DFT results

[HSE06+D3] monoclinic Hf2ZrS2Se4 (space group C2/m), freestanding sheet, number of layers: 2: calculated band-gap energy = 1.35 eV
[r²SCAN] cubic NbCo2Ga (space group Fm-3m), (110)-oriented surface, 4.2 Å slab (remark: doubtful): electron work function = 4.55 eV
[r²SCAN+rVV10] ZrTi2N4 (space group Cmcm), Ga substituting for Ti, 1 in 12: electronic DOS in a window of about ±0.4 eV centered on the Fermi energy = 0.126 states/eV per atom
[GGA-PBEsol] A15 Nb3Pt (space group Pm-3n), Sc_{Pt} center, sublattice concentration 1/8: electronic DOS in a window of about ±0.4 eV centered on the Fermi energy = 1.025 states/eV per atom